We ran r2SCAN on an O atom (bonded to 2 Ga and 1 Zn; 2.94 Å from the defect) at an O vacancy (charge 0; the missing O was bonded to 2 In and 1 Ga; nearest metals In at 1.9 Å, In at 1.9 Å, Ga at 3.0 Å, In at 3.1 Å and Ga at 3.5 Å) in amorphous InGaZnO4 (remark: not checked against measurements; a learned potential made the glass; with the core hole its sign may differ) and found that its initial-state contribution to the O 1s binding energy shift from the average over O atoms in the defect-free film is 0.61 eV and its initial-state oxygen 1s core-electron binding energy minus that of the same atom without the defect is 0.51 eV.
We ran rev-vdW-DF2//r²SCAN+rVV10 on the reaction Hf(NEtMe)4 → Hf(NEtMe)3* + NEtMe* (Hf(NEtMe)4 = tetrakis(ethylmethylamido)hafnium) at a full inhibitor layer of ethanol (bound by EtOH → C2H5O* + ½ H2; 4.7 per nm²) on clean (111) surface of copper (1.48 nm² cell) (remark: not checked against measurements; a product has no bond to the surface, and might desorb; includes a rearrangement of the surface; the inhibitors move aside, over an unknown barrier) and found that its reaction energy from the separated reactants to the adsorbed products is -0.74 eV.
We ran HSE06 on an oxygen monovacancy in monoclinic ZrO₂ (charge +1, spin 1/2, on the O site with 3 Zr at a mean 2.09 Å, about C1 symmetry, nucleus: Zr with 6 O at 2.04 to 2.26 Å, with the most spin) and found that its spin density integrated over the atom's Voronoi cell is 0.269 electrons, its integrated s spin density inside the atomic PAW sphere is 0.020 electrons, its l = 1 component of the spin population in the atom's PAW sphere is 0.007 electrons, its d-orbital spin population in the atom's PAW sphere is 0.095 electrons and its f-orbital spin population in the atom's PAW sphere is 0.001 electrons.
We ran HSE06 ΔSCF on r²SCAN+rVV10 geometries on a surface N atom (bonded to 4 Ga; 2.6 Å below the surface's top heavy atom; one of 6 alike) of GaN (101̄0) face with all top gallium sites singly occupied by OH and all top nitrogen sites singly occupied by hydrogen (remark: its lab check passed, but had no case like this) and found that its N 1s BE (vs. E_vac, one-point calibration to experiment) is 402.42 eV and its N 1s core-level shift with respect to the substrate line is 0.10 eV.
We ran r²SCAN-D4//PBE0-D3(BJ) on the gas-phase reaction CrCp2 + HF → CrCpF + CpH (remark: not checked against measurements; a ground state's spin is unsure) and found that its ΔH(298 K) of reaction is 70.3 kJ/mol.
We ran r²SCAN on HSE06 geometries on As on Si's site next to interstitial O in 4H-SiC (P63mc) (4H polytype, charge 0, spin 1/2, on the quasi-cubic site of Si, about C1 symmetry, nucleus: C with 4 Si at 1.88 to 1.90 Å, 3.52 Å from the atom with the most spin) (remark: this charge is never the stable one; probably depends on the cell's size; in a test radical the isotropic part was over 25% off the all-electron value) and found that its ¹³C Fermi contact term a is 33.4 MHz and its ¹³C anisotropic hyperfine parameter b (A∥ = a + 2b) is 0.25 MHz.
When a surface Mo atom (bonded to O and 10 Mo, and to N of the adsorbate; 1.0 Å below the adsorbate-free surface's top heavy atom) beside intact adsorbed Sn(NMe2)4 on O(2×1)/Mo(110) with threefold-hollow adsorption at θ_O = 0.5 (coverage 0.89 per nm²) is calculated with r²SCAN on r²SCAN+rVV10 geometries, the ground-state q_Bader(Mo) is 0.53 e and the net Bader charge of the core-ionized molybdenum atom, core-hole charge included is 0.09 e.
We ran r²SCAN+rVV10//rev-vdW-DF2 on CH3C(CH)CH3 adsorbed on Al/Co-terminated CoAl(110) (remark: the same calculation in rev-vdW-DF2 missed its lab check; the slab's lower magnetic state isn't used) and found that its formation energy referenced to gas-phase CH₄ and H₂ is 2.88 eV.
When N on O's site next to a vacancy of Zn in wurtzite ZnO (P63mc) (charge +1, spin 1, about C1 symmetry, nucleus: N with 1 O at 1.24 Å and 3 Zn at 2.14 to 2.19 Å, part of the defect and with the most spin) is calculated with r²SCAN on HSE06 geometries, the ¹⁴N NQCC is 1.99 MHz and the spin density integrated over the atom's Voronoi cell is 0.841 electrons.
When an In atom (bonded to 6 O; 3.45 Å from the defect) at an O vacancy (charge +2; the missing O was bonded to 1 In, 1 Ga and 2 Zn; nearest metals Zn at 2.3 Å, In at 2.7 Å, Zn at 2.7 Å, Ga at 2.9 Å and Ga at 3.3 Å) in amorphous indium gallium zinc oxide with an atomic ratio of In:Ga:Zn = 3:1:2 is calculated with r2SCAN (remark: such values missed their lab check, which had only other elements; a learned potential made the glass), the C_Q(¹¹⁵In) is -222 MHz and the EFG asymmetry parameter η is 0.87.
We ran ωB97M-V//ωB97X-D3(BJ) on the formation of the CHF₂CF₂CF₂⁺/H⁻ ion pair in electron collisions with free CHF₂CF₂CHF₂ molecules (parent molecule: 1,1,2,2,3,3-hexafluoropropane) (remark: not checked against measurements) and found that its thermodynamic threshold (T = 0 K) is 12.36 eV.
When an O vacancy in a stack of orthorhombic Hf0.5Zr0.5O2 between TiN(111) electrodes (1.4 Å from the electrode's outer plane at interface 2, at a site bonded to 2 Hf + 3 Ti, 6.3×10¹³ per cm²) is calculated with PBEsol (remark: one site in one model), the Bader electron transfer from the defect to the electrode is 0.66.
When a substitutional gold dopant in Si (net spin 1 μB at charge 0 and 0 μB at charge -1) is calculated with r2SCAN (remark: the spin is unsure), the total mass-weighted distortion ΔQ (0/-1) is 1.44 amu^½ Å and the maximum ionic displacement between the 0 and -1 charge states is 0.08 Å.
When Cl⁻ production by DEA to gas-phase SbCl₃(OH₂) with SbCl₂(OH₂) as the neutral fragment is calculated with B2GP-PLYP-D3(BJ)//ωB97X-D3(BJ) (remark: not checked against measurements), the thermodynamic threshold (T = 0 K) is -0.12 eV.
We ran rev-vdW-DF2 on CH₂CHCHCH₂/Rh(211) (1.07 nm² cell) and found that its φ (coverage 3.7 nm⁻²) is 4.05 eV and its adsorbate Bader charge, averaged over the adlayer, at 3.7 adsorbates/nm² is -0.24 e.
We ran r²SCAN+rVV10 on a Cl atom (in Cl3OW; bonded to W) of reacted WOCl4 (split into Cl3OW (on Ni and Si) and Cl (on Si)) on pristine (010) facet of Pnma NiSi (smallest lattice constant b) (coverage 0.89 per nm²) (remark: the thin slab distorts; the surface is metastable, as it has a lower form; other products may be lower) and found that its d(Cl–W) is 2.25 Å and its height along the surface normal, measured from the adsorbate-free slab's topmost heavy atom is 4.0 Å.
We ran r²SCAN ΔSCF on r²SCAN+rVV10 geometries on a surface Ru atom (bonded to 3 H and 9 Ru, and to Br of the adsorbate; 0.1 Å above the adsorbate-free surface's top heavy atom) beside reacted Br2 (split into 2 × Br (on Ru)) on Ru(0001), with a full layer of H in fcc hollows (coverage 0.99 per nm²) (remark: other products may be lower) and found that its Ru 3d5/2 core-electron binding energy (CEBE) from EF on a scale anchored to one measured line is 279.95 eV, its Ru 3d5/2 core-level shift with respect to the substrate line is -0.05 eV, its Ru 3d5/2 initial-state shift vs. the substrate line is 0.01 eV and its final-state contribution to the Ru 3d5/2 core-level shift relative to the substrate peak is -0.06 eV.
We ran HISS on near-interface V_O, SiO₂ on the polar faces of GaN (4.1 Å into the amorphous SiO2 from interface 2, the N face, (000-1), of GaN against SiO2, at a site bonded to 2 Si) (remark: one site in one model; a metastable level in HSE06; the same calculation in HSE06 missed its lab check) and found that its ε(+2/+1) − E_VBM, GaN is 1.57 eV and its ε(+1/0) − E_VBM, GaN is 1.21 eV.
When the reaction [C4H10O3P]* + Ru(tmm)(CO)3 → [C4H10O3P]Ru(tmm)(CO)2* + CO (Ru(tmm)(CO)3 = tricarbonyl(trimethylenemethane)ruthenium) at a full inhibitor layer of butylphosphonic acid (bound by BuPO3H2 + OH* → PC4H10O3* + H2O; 0.7 per nm²) on methylated amorphous SiO₂ with 2.8 × 10¹⁴ Si-CH₃/cm² and 1.4 × 10¹⁴ OH/cm² (SiOCH model) (1.45 nm² cell) is calculated with ωB97M-V//r²SCAN+rVV10 (remark: not checked against measurements; one patch of a glass that a learned potential made; the slab may have a lower form), the reaction energy from the separated reactants to the adsorbed products is 0.77 eV and the overall reaction energy, separated reactants to separated products is 0.80 eV.
We ran PBEsol on Al₀.₆₇Sc₀.₃₃N (wurtzite), Zn content 8.33% and Si content 8.33% of cation sites (stress-free, one quasi-random Al24Sc16Si4Zn4N48 cell, single domain) (remark: not checked against measurements) and found that its second-order elastic constant C11 is 285 GPa, its second-order elastic constant C12 is 144 GPa, its second-order elastic constant C13 is 130 GPa, its second-order elastic constant C33 is 185 GPa and its second-order elastic constant C44 is 88 GPa.
We ran r2SCAN on Sc-doped tetragonal (P42/nmc) Hf₀.₅Zr₀.₅O₂ with Sc on 12.5% of cation sites and compensating vacancies on 3.12% of O sites (clamped to the polar phase's (111) plane at +2% biaxial strain, in its own lowest orientation, one quasi-random Hf14Zr14Sc4O62 cell) (remark: the same calculation in r2SCAN+rVV10 missed its lab check; the tetragonal cell is distorted, and is tetragonal only on average) and found that its one third of the trace of the static dielectric tensor at fixed strain is 30.0, its out-of-plane static permittivity at fixed strain, fourfold axis about 55° from the film normal is 26.3, its lowest principal static dielectric constant at constant strain is 21.7, its intermediate principal value of the clamped static dielectric tensor is 30.6 and its maximum principal value of the clamped static dielectric tensor (constant strain) is 37.7.
We ran r2SCAN on Ni substituting for Si at the Σ11 (113)[1-10] symmetric tilt grain boundary in fluorite CoSi2 (one solute atom per 0.94 nm²) (remark: not checked against measurements; the host has moments that may be an artifact; the fracture surfaces are metastable) and found that its ΔW_sep per solute atom (Rice-Wang), solute at the most stable site of either fracture surface, negative for embrittlement is -0.27 eV, its W_sep(segregated) − W_sep(clean), solute at the lowest-energy site on either fracture surface is -0.05 J/m2 and its ΔE_seg,surf vs substitutional site in bulk CoSi₂, most stable site on either fracture surface, negative if bound is -1.72 eV.
When an In atom (neighbours O at 2.05, 2.10, 2.15, 2.22 and 2.22 Å; nearest metal Ga at 3.15 Å; 4.66 Å from the defect) at an O vacancy (charge +1; the missing O was bonded to 4 In; nearest metals In at 2.1 Å, In at 2.2 Å, In at 2.5 Å, In at 2.6 Å and In at 3.6 Å) in amorphous indium gallium zinc oxide with an atomic ratio of In:Ga:Zn = 3:1:1 is calculated with HSE06 on r²SCAN geometries (remark: not checked against measurements; a learned potential made the glass; the structure isn't a minimum in HSE06; this method's Ga and In couplings were 30 to 70% too small in two measured radicals; the isotropic part lacks core polarization; this form is never the stable one in HSE06), the isotropic ¹¹⁵In HFCC is 119 MHz, the smallest-magnitude eigenvalue of the In-115 hyperfine matrix is 114 MHz, the ¹¹⁵In HFCC (intermediate-magnitude principal component) is 114 MHz and the principal hyperfine parameter Aii of ¹¹⁵In (largest in magnitude) is 131 MHz.
We ran LAK on r²SCAN geometries on an O atom (bonded to 1 Ga and 3 Zn; 2.80 Å from the defect) at an O vacancy holding one H (charge -1; as H on metal; the missing O was bonded to 1 Ga and 3 Zn; nearest metals Zn at 1.4 Å, Zn at 1.9 Å, Zn at 2.0 Å, Ga at 2.3 Å and Zn at 3.3 Å) in amorphous gallium zinc oxide with an atomic Ga:Zn ratio of 1:5 (remark: such values missed their lab check; a learned potential made the glass; it may ionize in a larger cell; metals trap two of the electrons, and in HSE06 such forms are almost never as stable as charge +1) and found that its ¹⁷O QCC (C_Q) is 2.26 MHz.